With r²SCAN+rVV10, we obtain for V2STe3 (space group P-3m1) a net magnetization of 0.3 Bohr magnetons per atom.
With r²SCAN+rVV10, we obtain for MoV2S4Se2 (space group P-3m1) (remark: doubtful) a shear modulus (VRH average) of 27.28 GPa, a Hill-averaged Young's modulus of 67.46 GPa, an elastic stiffness c11 of 130.7 GPa, an elastic stiffness c12 of 34.58 GPa, an elastic stiffness c13 of 18.72 GPa and an elastic stiffness c33 of 41.80 GPa.
With HISS, we obtain for Zr4CoCu (space group Cmmm) a lowest q = 0 optical phonon frequency ν_opt (minus sign if imaginary) of 94.78 1/cm.
With PBEsol, we obtain for FeSi-type RuSi (space group P213) (-3% uniaxial strain along [001]) a strain energy per atom of 8.410 meV atom⁻¹ and a uniaxial stress (+ tensile, − compressive) of -7.171 GPa.
Calculations on Ba2MgS2Br2 (space group I4/mmm, #139) with BLYP+D3(BJ) yield a me* of 0.60 mₑ.
With MACE-MPA-0 (machine-learned potential), we obtain for YZn2GaAl (space group Imm2) a mean atomic volume of 19 A^3/atom.
Calculations on SnC (space group P3m1, #156) (ε_biax = +2.4% in the (0001) plane) with r²SCAN yield a unit cell dimension a of 3.653 Å, a lattice parameter c of 28.92 Å, a density ρ of 6.495 g cm⁻³, a mean nearest-neighbour (NN) spacing of 2.194 Å, a min. Sn–1NN distance of 2.192 Å and a maximum first-shell Sn–neighbour separation r_max of 2.223 Å.
Calculations on HgZn3STe3 (space group R3m, #160) with MACE-MPA-0 (machine-learned potential) yield a ΔHf of -0.4 eV atom⁻¹.